Calculated properties

Compound, Space group, Method, Remark, ΔHf [eV atom⁻¹], experiment
As3PO4F4, "P1, No. 1", HSE06+D3(BJ), -, -1.7, -
Lu2Y2GaN5, "R-3m, No. 166", optB88-vdW, doubtful: the cell isn't fully relaxed, -1.7, -
RbAgC2, "P4/mmm, No. 123", DFT (r2SCAN), -, 0.3, -
LaRhNiGa2, I-4m2, hybrid DFT (HSE06), -, -0.8, -
Al6As5Sb, "P3m1, No. 156", PET-OMat-S+D3(BJ) (machine-learned potential), -, -0.3, -
ordered AlP0.5Sb0.5, "Cm, No. 8", r2SCAN+D3(BJ), -, -0.4, -
Mg2LaSi2, P4/mmm, DFT-LDA, -, -0.5, -
Zr2RuCo3, R-3m, MACE-MPA-0 (machine-learned potential), -, -0.3, -
ordered Ba0.5Ca0.5Se, "P63/mmc, No. 194", DFT-LDA, -, -2.2, -
In4Al3Sb7, "R3m, No. 160", DFT (r2SCAN), -, -0.2, -
CaP2N4, "Cc, No. 9", DFT (r2SCAN), -, -1.0, -
ordered Sn0.25Ge0.125Si0.625, "P-42m, No. 111", TM, -, 0.1, -
Hf5ZrO3, "P31m, No. 157", vdW-DF, -, -1.8, -
KTlPbI4, "Cm, No. 8", r2SCAN+rVV10, doubtful: it includes the strain energy of another functional's geometry, -1.2, -
Cs2LaBiTe4, "P2/m, No. 10", DFT (PBEsol), -, -1.0, -
Nb2Ti2C3, "R3m, No. 160", DFT (PBEsol), -, -0.7, -
LaN, I-43m, DFT (PBEsol), -, -1.1, LaN (Fm-3m): formation enthalpy -72 kcal/mol (298 K)
K2TlAsI6, R3, DFT (PBEsol), -, -0.9, -
HfRu2Ge, P4/mmm, DFT (PBEsol), -, -0.6, -
KMg3ZnPAs2, "Pmm2, No. 25", vdW-DF3-opt1, -, -0.6, -
Cu6SnMoSe4S4, "Imm2, No. 44", DFT (PBEsol), -, -0.4, -
VMoGe4, "C2/m, No. 12", hybrid DFT (HSE06), -, -0.2, -
ordered Cd0.125Hg0.5Zn0.375Te, "R3m, No. 160", DFT-LDA, doubtful: it includes the strain energy of another functional's geometry, -0.2, -
ordered In0.75Ga0.25P, "Amm2, No. 38", r2SCAN+D3(BJ)-ATM, -, -0.4, -
ScPt2In, "Fm-3m, No. 225", RPA@r2SCAN, -, -1.0, -
Ni3GaSi2, P6/mmm, DFT (r2SCAN), -, -0.5, -
YZn2Ga2, "I4/mmm, No. 139", WC, -, -0.5, -
Na2LiTl2Br5, "C2/m, No. 12", DFT (PBEsol), -, -1.3, -
Hf2AgNi3Al2, "P-4m2, No. 115", PET-OMat-S (machine-learned potential), -, -0.5, -
Ge5S4Te, R-3m, DFT (r2SCAN), -, -0.1, -
Zr2TiNi, P4mm, DFT (r2SCAN), -, -0.2, -
CsTaF3, "Pm-3m, No. 221", hybrid DFT (HSE06), -, -1.8, -